Hf3TaMn4 [P4/mmm] by r²SCAN (remark: doubtful) => magnetization M 0.3 Bohr magnetons per atom
IrFe4Ru4 [I4/mmm, #139] by r²SCAN => magnetization M 1.2 Bohr magnetons per atom
TaNbCrFe [P4mm, #99] by HSE => magnetization M 0.3 Bohr magnetons per atom
(0001) Fe4CoGa2 surface [R-3m, #166], film thickness 5.8 Å by HSE => magnetization M 1.9 Bohr magnetons per atom
FeGeOS [P212121, #19] by GGA-PBEsol => magnetization M 0.3 Bohr magnetons per atom
(0 1 0) AgMnO2 surface [C2/m, #12], film thickness 8.6 Å by TM (remark: not the ground state) => magnetization M 1.0 Bohr magnetons per atom
(1 0 0) FeIr2Ni surface [I-4m2, #119], film thickness 7.3 Å by LDA => magnetization M 0.8 Bohr magnetons per atom
NaTiS2, (11-20)-oriented film, t ≈ 10 Å, outermost Na atoms replaced with Li by r²SCAN => magnetization M 0.2 Bohr magnetons per atom
(1 1 0) CoCr2Te4 surface [C2/m, #12], film thickness 11.2 Å by HSE => magnetization M 1.0 Bohr magnetons per atom
Mn2FeCoAl2 [P4mm, #99] by LDA => magnetization M 0.6 Bohr magnetons per atom
(1 0 0) Mn3Ni surface [I4/mmm, #139], film thickness 7.0 Å by GGA-PBEsol (remark: doubtful) => magnetization M 0.7 Bohr magnetons per atom
(1 1 0) FeCoGaSi surface [F-43m, #216], film thickness 3.9 Å by GGA-PBEsol => magnetization M 0.5 Bohr magnetons per atom
MnNi3Ga2 [P-3m1, #164] by r²SCAN => magnetization M 0.8 Bohr magnetons per atom
Cu2MgZnP4O14 [C2] by r²SCAN (remark: doubtful: two programs disagree under PBEsol) => magnetization M 0.1 Bohr magnetons per atom
NiAu, (001)-oriented film, t ≈ 14 Å, outermost Au atoms replaced with Cu by optB86b-vdW => magnetization M 0.2 Bohr magnetons per atom
GdNi3PdIn [R3m, #160] by HISS => magnetization M 1.6 Bohr magnetons per atom